Computed values

| compound | space group | method | result |
|---|---|---|---|
| Ti4GaCN2 | #194 | DFT (r2SCAN) | Ti–N nearest-neighbor distance 2.07 Å; Ti–C nearest-neighbor distance 2.13 Å; Ti–Ga nearest-neighbor distance 2.77 Å |
| MgFe2B4 | #71 | DFT (r2SCAN) | first-neighbor distance r(B–B) 1.75 Å; Fe–B nearest-neighbor distance 2.11 Å; Mg–B nearest-neighbor distance 2.35 Å |
| Ba2Ag3Zn4Al | P-4m2 | DFT (r2SCAN) | Ag–Zn nearest-neighbor distance 2.66 Å; Zn–Al nearest-neighbor distance 2.66 Å; Ba–Ag nearest-neighbor distance 3.51 Å |
| Li4Sc3US8 | #166 | DFT (r2SCAN) | Li–S nearest-neighbor distance 2.60 Å; Sc–S nearest-neighbor distance 2.61 Å; U–S nearest-neighbor distance 2.72 Å |
| AgS2O6Cl2 | #2 | r²SCAN+rVV10 | S–O nearest-neighbor distance 1.44 Å; S–Cl nearest-neighbor distance 2.03 Å; Ag–O nearest-neighbor distance 2.16 Å |
| NiInS2 | Cc | DFT (r2SCAN) | Ni–S nearest-neighbor distance 2.25 Å; In–S nearest-neighbor distance 2.51 Å |
| Na3Cu3Sb2 | #166 | DFT (r2SCAN) | Cu–Sb nearest-neighbor distance 2.53 Å; Na–Sb nearest-neighbor distance 3.11 Å |
| Ca2Fe12P7 | Pm | DFT (r2SCAN) | Fe–P nearest-neighbor distance 2.20 Å; Ca–P nearest-neighbor distance 2.80 Å |
| Y3BiSe2 | #164 | r²SCAN+rVV10 | Y–Se nearest-neighbor distance 2.90 Å; Y–Bi nearest-neighbor distance 3.08 Å |
| KNbOBr2Cl2 | C2 | r²SCAN+rVV10 | Nb–O nearest-neighbor distance 1.76 Å; Nb–Cl nearest-neighbor distance 2.39 Å; Nb–Br nearest-neighbor distance 2.55 Å; K–Cl nearest-neighbor distance 3.21 Å |
| FePd5Au6 | #71 | DFT (r2SCAN) | Fe–Pd nearest-neighbor distance 2.73 Å; Pd–Au nearest-neighbor distance 2.77 Å |
| C14H14N4O2 | #2 | r²SCAN+rVV10 | C–H nearest-neighbor distance 1.08 Å; C–O nearest-neighbor distance 1.22 Å; C–N nearest-neighbor distance 1.32 Å; first-neighbor distance r(C–C) 1.39 Å |
| Li5SbS3I2 | #58 | DFT (r2SCAN) | Li–S nearest-neighbor distance 2.42 Å; Sb–S nearest-neighbor distance 2.45 Å; Li–I nearest-neighbor distance 2.78 Å |
| K4HfSb2F14 | #2 | DFT (r2SCAN) | Sb–F nearest-neighbor distance 1.96 Å; Hf–F nearest-neighbor distance 2.00 Å; K–F nearest-neighbor distance 2.63 Å |
| GeF2 | P212121 | r²SCAN+rVV10 | Ge–F nearest-neighbor distance 1.83 Å |
| SrAg2F4 | #65 | DFT (r2SCAN) | Ag–F nearest-neighbor distance 2.36 Å; Sr–F nearest-neighbor distance 2.44 Å |